## CoNiGe₂ (cobalt nickel germanide) [Pmc2₁, no. 26], (010) face, 11.7 Å thin film
PET-OMAD-S (machine-learned potential) results
specific surface energy: 2.12 J/m^2